## Y₄FeIn in C2/c
r²SCAN results
main component Vzz of the EFG tensor at Fe: -2.09 ×10²¹ V/m²
η of the EFG at Fe: 0.09
main component Vzz of the EFG tensor at In: 8.90 ×10²¹ V/m²
η of the EFG at In: 0.49
magnitude of the In quadrupole coupling constant: 166 MHz
In NQR frequency ν_NQR (highest line): 27.1 MHz

## Rb₂KNbOF₅ in I4mm
r²SCAN results
main component Vzz of the EFG tensor at Rb: 1.31 ×10²¹ V/m²
η of the EFG at Rb: 0.47
magnitude of the Rb quadrupole coupling constant: 4.24 MHz
Rb NQR frequency ν_NQR (highest line): 2.20 MHz
main component Vzz of the EFG tensor at K: -0.46 ×10²¹ V/m²
η of the EFG at K: 0.00

## Ra2NiBr6 in P21/c
r²SCAN+U+rVV10 results
main component Vzz of the EFG tensor at Ra: 9.36 ×10²¹ V/m²
η of the EFG at Ra: 0.43
main component Vzz of the EFG tensor at Ni: 0.27 ×10²¹ V/m²
η of the EFG at Ni: 0.92
magnitude of the Ni quadrupole coupling constant: 1.06 MHz
Ni NQR frequency ν_NQR (highest line): 0.600 MHz

## Mg₂ScPaS₆ in R3
r²SCAN results
main component Vzz of the EFG tensor at Sc: 0.097 ×10²¹ V/m²
η of the EFG at Sc: 0.00
magnitude of the Sc quadrupole coupling constant: 0.514 MHz
Sc NQR frequency ν_NQR (highest line): 0.110 MHz
main component Vzz of the EFG tensor at Pa: -3.84 ×10²¹ V/m²
η of the EFG at Pa: 0.00

## TlBiSe₂ in R3̄m
r²SCAN+rVV10 results
main component Vzz of the EFG tensor at Se: -0.48 ×10²¹ V/m²
η of the EFG at Se: 0.00

## Sc₅MgP₆ in C2/m
r²SCAN results
main component Vzz of the EFG tensor at Mg: 0.07 ×10²¹ V/m²
η of the EFG at Mg: 0.11
magnitude of the Mg quadrupole coupling constant: 0.320 MHz
Mg NQR frequency ν_NQR (highest line): 0.096 MHz

## Ti₃Cr₂Ga₆ in Pmmn
r²SCAN results
main component Vzz of the EFG tensor at Cr: 3.18 ×10²¹ V/m²
η of the EFG at Cr: 0.10
magnitude of the Cr quadrupole coupling constant: 11.5 MHz
Cr NQR frequency ν_NQR (highest line): 5.77 MHz

## FePdSi in P4/nmm
r²SCAN results
main component Vzz of the EFG tensor at Fe: 3.89 ×10²¹ V/m²
η of the EFG at Fe: 0.00
main component Vzz of the EFG tensor at Pd: -5.65 ×10²¹ V/m²
η of the EFG at Pd: 0.00
magnitude of the Pd quadrupole coupling constant: 90.2 MHz
Pd NQR frequency ν_NQR (highest line): 27.0 MHz

## InSb₂Se in P2₁/m
r²SCAN+rVV10 results
main component Vzz of the EFG tensor at In: 8.98 ×10²¹ V/m²
η of the EFG at In: 0.33
magnitude of the In quadrupole coupling constant: 168 MHz
In NQR frequency ν_NQR (highest line): 27.7 MHz
main component Vzz of the EFG tensor at Se: -6.54 ×10²¹ V/m²
η of the EFG at Se: 0.13

## SrSc₂Pt₃ in P4/mmm
r²SCAN results
main component Vzz of the EFG tensor at Sr: -8.38 ×10²¹ V/m²
η of the EFG at Sr: 0.00
magnitude of the Sr quadrupole coupling constant: 61.8 MHz
Sr NQR frequency ν_NQR (highest line): 10.3 MHz
main component Vzz of the EFG tensor at Sc: 1.15 ×10²¹ V/m²
η of the EFG at Sc: 0.00

## BaSr2Al2Sn2 in Immm
r²SCAN results
main component Vzz of the EFG tensor at Sn: 5.24 ×10²¹ V/m²
η of the EFG at Sn: 0.73

## Rb₂NpW₃O₁₂ in R3̄m
r²SCAN+U results
main component Vzz of the EFG tensor at Rb: -0.63 ×10²¹ V/m²
η of the EFG at Rb: 0.20
magnitude of the Rb quadrupole coupling constant: 2.03 MHz
Rb NQR frequency ν_NQR (highest line): 1.02 MHz
main component Vzz of the EFG tensor at W: -24.4 ×10²¹ V/m²
η of the EFG at W: 0.32